Calculated properties

crystal  symmetry  method  calculated bandgap energy [eV]
Ag3Bi5Br12  R3  DFT-HSE06  2.3